DFT results

formula  case  method  remark  C_Q(¹⁷O) [MHz]
amorphous In-Zn-O with In:Zn = 1:3  O atom (bonded to 1 In and 3 Zn; 3.03 Å from the defect) at interstitial H (charge +1; as a hydroxyl; nearest metals Zn at 2.4 Å, In at 2.5 Å, Zn at 2.5 Å, In at 2.6 Å and Zn at 3.0 Å)  LAK on r2SCAN geometries  such values missed their lab check; a learned potential made the glass  -2.05